When the (110) surface plane of orthorhombic Fe3B in Pnma (FeB-terminated, with 2 Fe beneath) is calculated with r2SCAN, the outer atoms move out from slab middle (B) is -0.11 Å and the outer atoms move out from slab middle (Fe) is -0.02 Å. When the (001) surface plane of ZrAg2 in I4/mmm (Ag-terminated, with Zr beneath) is calculated with r2SCAN, the outer atoms move out from slab middle (Ag) is 0.11 Å. We ran r2SCAN on the (001) surface plane of La2Y3Pd2 in C2/m (terminated by half a layer of Y, with La beneath) and found that its outer atoms move out from slab middle (Y) is -0.26 Å. When the (10-1) surface plane of MnTiO4 in P21/c (terminated by 2 O, with MnTi beneath) is calculated with r²SCAN+U, the outer atoms move out from slab middle (O) is 0.02 Å.